Q: What does BLYP give for TiTa2 (space group I4/mmm)?
A: The density of states within about 0.4 eV of the Fermi level is 1.626 states/eV per atom.

Q: What does GGA-PBEsol give for a (101̄0)-oriented Ti₃Co₂Al₃ surface (space group P6̄2m) (d_slab = 17.4 Å)?
A: The density of states within about 0.2 eV of the Fermi level is 0.712 states/eV per atom.

Q: What does GW (G0W0@r2SCAN) give for a free-standing 2D crystal of PtS₂Cl₂ (space group C2/m) (2-layer-thick film)?
A: The calculated smallest direct gap is 1.947 eV.

Q: What does GGA-PBEsol give for MgYScAl (space group F4̄3m) (remark: without LO-TO splitting)?
A: The highest zone-center phonon frequency is 259 cm⁻¹.

Q: What does r²SCAN give for a neutral N vacancy (V_N) (site 1 of 4) in ordered Sc₀.₆₂₅In₀.₃₇₅N (space group Pmmm) (32-atom simulation cell)?
A: The calculated widest gap near the Fermi level is 0.734 eV and the calculated gap between filled and empty levels is 0.000 eV.

Q: What does OFR2 give for a neutral As vacancy (site 1 of 3) in Ca2Pt3CuAs4 (space group P-4m2) (30-atom cell)?
A: The density of states within about 0.4 eV of the Fermi level is 0.409 states/eV per atom.

Task: estimate the BEEF-vdW result for Be substituting for Ge in Hf5Ge3 (space group P63/mcm) (1 in 12) (remark: doubtful: it includes the strain energy of another functional's geometry).
Answer: substitution energy 1.41 eV

Task: estimate the mBJ result for PdPtSe₂O₆ (space group P1̄).
Answer: calculated band gap 1.56 eV

Task: estimate the HSE03 result for a (001)-oriented YSc₂Te₄ surface (space group C2/m) (d_slab = 12.8 Å).
Answer: work function 4.64 eV

Q: What does MS0 give for a free-standing 2D crystal of VPt₂S₄Te₂ (space group C2/m) (2-layer-thick film) (remark: doubtful)?
A: The spin polarisation near the Fermi level is 67.64 %.

Task: estimate the r²SCAN result for a Sn dopant on a Ge site (Sn_Ge) (3-fold site) in Ca₃Pt₂Rh₂Ge₄ (space group C2/m) (site fraction 1/12).
Answer: density of states within about 0.4 eV of the Fermi level 0.382 states/eV per atom

Task: estimate the GGA-PBEsol result for a (101̄0)-oriented CoNi₂Zn surface (space group R3̄m) (d_slab = 3.6 Å).
Answer: surface energy 2.15 J/m²

Task: estimate the r2SCAN+D3(BJ) result for an In dopant on a Zr site (In_Zr) in Zr₂Sn₂PtS₁₀ (space group P3̄m1) (site fraction 1/6).
Answer: substitution energy 4.67 eV

Q: What does PBEsol+D3(BJ) give for a (112̄0)-oriented ordered InP₀.₅As₀.₅ surface (space group P6̄m2) (d_slab = 7.7 Å)?
A: The work function is 5.37 eV.

Task: estimate the rev-vdW-DF2 result for a free-standing 2D crystal of Hf₂TiSe₄Te₂ (space group Cm) (2-layer-thick film).
Answer: density of states within about 0.2 eV of the Fermi level 0.270 states/eV per atom

Task: estimate the PET-OMat-S (machine-learned potential) result for a (112̄0)-oriented AuBi₂Te surface (space group R3̄m) (d_slab = 6.3 Å).
Answer: surface energy 0.30 J/m²